a Si dangling bond (backed by three N) near the interface of SiO2 on Si3N4 (model 2) (5.4 Å into the amorphous Si3N4 from interface 1) was studied in HSE06 hybrid DFT (remark: one site in one model; the defect moves or rebonds away from this site), where its net spin polarization N↑ − N↓ in charge state -1 equals 0.00 Bohr magnetons, its nearest-neighbor distance of the Si atom, to N, charge state -1 equals 1.707 Å and its intrinsic atomic orbital (IAO) partial charge of Si in charge state -1 equals 1.10 e.
The hydrogen-nitrogen pair (Hᵢ–N_O) in rutile germanium oxide (P4₂/mnm) (charge +1, spin 1/2, about Cs symmetry, nucleus: O with 3 Ge at 1.89 to 1.92 Å and 1 H at 2.14 Å, 2.67 Å from the atom with the most spin, mean of 2 alike) was studied in DD-PBE0 on HSE06 geometries, where its ¹⁷O isotropic hyperfine coupling constant equals -7.56 MHz, its axial component of the ¹⁷O hyperfine tensor, (A∥ − A_iso)/2 equals -3.77 MHz, its ¹⁷O quadrupole coupling constant equals 7.74 MHz and its Voronoi spin population of the atom equals 0.020 electrons.
Within DD-PBE0, N on O's site in amorphous InGaZnO4 (remark: a learned potential made the glass; not checked against measurements, and a related check on crystals missed) is found to have a site-to-site spread (1σ) in the reaction energy of filling V_O from ½N₂ (empty q = 0, filled q = -1, E_F at the CBM) of 0.43 eV and a site-to-site spread (1σ) in the reaction energy of filling V_O from ½N₂ (empty q = +2, filled q = -1, E_F at the CBM) of 0.66 eV.
a pair of neutral Rb and Sr atoms in vacuum (lowest state identified, atoms colliding head-on, vs. initial relative kinetic energy) was studied in scalar-relativistic CCSD(T) (remark: not checked against measurements), where its minimum internuclear distance at a collision energy of 1000 eV equals 0.633 Å.
Within r2SCAN+rVV10, the reaction Si-CH3 + HBr → Si-Br + CH4 of one molecule with one Si-CH3 bond in a-SiCN:H (39 at.% H, Si₃₆N₂₂C₂₈H₅₄) (scission of a representative 1.86 Å bond, with 2 N and 2 C around the attacked silicon and 3 H and 1 Si around the leaving carbon, whose other bonds lie 110°, 110° and 113° from it) (remark: this method missed its lab check on reaction energies; the glass is a bond-switching model) is found to have a final-state energy relative to the free reactant molecule and pristine glass (by-product in the gas phase, negative if exoergic) of -1.26 eV.
Within r2SCAN+rVV10, a rutile-based superlattice of TiO₂ and GeO₂ layered parallel to the (001) plane (C2/m phase, 5/1 cation-layer periodicity, no external stress, ideal rutile frame with a ≤ b) (remark: not checked against measurements) is found to have a unit-cell edge length a of 4.556 Å, a b-axis lattice constant of 4.556 Å, a unit cell parameter c of 2.942 Å, a volume per f.u. of 30.54 Å^3 and a max(abs(α − 90°), abs(β − 90°), abs(γ − 90°)) of 0.2 degrees.
Within HSE06 hybrid DFT, wurtzite GaN with Sr on 12.5% of the cation sites and Hf on 12.5% of the cation sites (stress-free, one quasi-random Ga36Sr6Hf6N48 cell, single domain) (remark: not checked against measurements) is found to have an e33 of 0.92 C/m2, an e31 of -0.40 C/m2, an e15 of -0.27 C/m2 and an effective piezoelectric stress coefficient e31,f of a clamped film of -0.76 C/m2.
A hydrogen interstitial (Hᵢ) in aluminium antimonide was studied in r2SCAN+rVV10 with HSE06 band edges, where its ZPL energy for hole capture by the 0 charge state equals 1.16 eV, its lattice reorganization energy λ (h⁺ capture, initial q = 0) equals 0.34 eV, its average phonon energy for hole capture in charge state 0 equals 146 meV, its classical activation barrier to radiationless hole capture at a centre of charge 0 equals 0.48 eV and its emission FWHM at 300 K for hole capture in charge state 0 equals 0.53 eV.